Computed values

Formula & Space group & System & Method & CBM depth below vacuum [eV] \\
\hline
Ga2 P1 Sb1(11-20) surface & P3m1 & 4.1 Å film & LDA & 4.0 \\
rock-salt LiCl & Fm-3m & (110) surface, 9.0 Å film & HSE06 & 1.4 \\